First-principles data

Task: estimate the r²SCAN+rVV10 result for K2MnCr2Se6 (#12).
Answer: nearest-neighbour Mn–Se distance 2.50 Å, nearest-neighbour Cr–Se distance 2.54 Å and nearest-neighbour K–Se distance 3.23 Å

Task: estimate the r²SCAN result for SrPt5Au7 (#44).
Answer: density of states at the Fermi level with spin-orbit coupling 0.49 per eV per atom

Task: estimate the r²SCAN result for Li2SrNb2O7 (Cmcm).
Answer: average electron effective mass 0.51 m0

Q: What does r²SCAN give for LaPd5 (Cmmm)?
A: The optical reflectivity R at 450 nm is 44 %, the optical reflectivity R at 550 nm is 51 %, the optical reflectivity R at 633 nm is 53 % and the optical reflectivity R at 650 nm is 54 %.

Q: What does r²SCAN+rVV10 give for CeCu3Cl8 (#12)?
A: The formation energy from the elements is -1.35 eV per atom.

Q: What does r²SCAN+U give for Ca3LaTi4O12 (#6)?
A: The 5d orbital population per La atom (occupied states) is 1.2, the E_F-referenced center of mass of the occupied La 5d partial DOS is -5.94 eV, the 4f orbital population per La atom (occupied states) is 0.2, the E_F-referenced center of mass of the occupied La 4f partial DOS is -4.81 eV, the 3d orbital population per Ti atom (occupied states) is 2.0 and the E_F-referenced center of mass of the occupied Ti 3d partial DOS is -5.94 eV.

Task: estimate the r²SCAN result for Pd4Ga3 (#148).
Answer: partial DOS of Pd 4d states at E_F per eV and Pd atom 0.24, partial DOS of Ga 4s states at E_F per eV and Ga atom 0.083 and partial DOS of Ga 4p states at E_F per eV and Ga atom 0.27

Task: estimate the r²SCAN result for Hf8Pd3Zn (#123).
Answer: free-carrier plasma frequency 3.74 eV, RMS Fermi velocity 4.41 ×10⁵ m/s, resistivity–mean free path product (ρλ) 16.2 ×10⁻¹⁶ Ω m², lowest free-carrier plasma energy 3.13 eV, plasma frequency along the direction where it is highest 4.02 eV and ρλ product along the best axis 14.0 ×10⁻¹⁶ Ω m²

Q: What does HSE06 give for Rb2LiEuI6 (Fm-3m)?
A: The theoretical electronic band gap is 0.27 eV.

Q: What does r²SCAN give for NaPd(SO4)2 (#12)?
A: The net magnetic moment μ is 0.00 μB/atom.

Q: What does r²SCAN give for Ta3MoMn8 (#156)?
A: The mean Ta Bader volume is 16.2 Å3, the mean Mo Bader volume is 17.5 Å3 and the mean Mn Bader volume is 12.9 Å3.

Q: What does r²SCAN give for Hf3Pd3Sb4 (I-43d)?
A: The theoretical electronic band gap is 0.81 eV.